{"compound": "MnZr3N4", "space_group": "Pm-3m", "method": "r²SCAN", "net spin moment [μ_B/atom]": 0.00}
{"compound": "Ag2MnO2", "space_group": "R-3m", "method": "r2SCAN+rVV10", "net spin moment [μ_B/atom]": 0.00}
{"compound": "Hf3Zr2BSb3", "space_group": "P63/mcm", "method": "r2SCAN+rVV10", "net spin moment [μ_B/atom]": 0.00}
{"compound": "trigonal Ca1 S2 Tl2", "space_group": "No. 164", "method": "r²SCAN", "net spin moment [μ_B/atom]": 0.00}
{"compound": "cubic Ag3 Br1 S1", "space_group": "No. 221", "method": "HSE06+D3", "net spin moment [μ_B/atom]": 0.00}
{"compound": "NaCrO2(SO4)", "space_group": "Ama2", "method": "r2SCAN+U", "net spin moment [μ_B/atom]": 0.00}
{"compound": "hexagonal Br1 Ga1 S1", "space_group": "No. 173", "method": "GGA-PBE", "net spin moment [μ_B/atom]": 0.00}
{"compound": "hexagonal Hf1 Ir3", "space_group": "No. 194", "method": "r²SCAN", "net spin moment [μ_B/atom]": 0.00}
{"compound": "Ir3Si", "space_group": "I4/mcm", "method": "r²SCAN", "net spin moment [μ_B/atom]": 0.00}
{"compound": "cubic Ba2 Mn1 O6 Po1", "space_group": "No. 225", "method": "r2SCAN+U", "net spin moment [μ_B/atom]": 0.00}
{"compound": "triclinic Cr1 Mg2 Mn1 O6", "space_group": "No. 1", "method": "r2SCAN+U", "net spin moment [μ_B/atom]": 0.50}
{"compound": "monoclinic Ho2 S2 Se1", "space_group": "No. 5", "method": "r²SCAN", "remark": "4f moments left out", "net spin moment [μ_B/atom]": 0.00}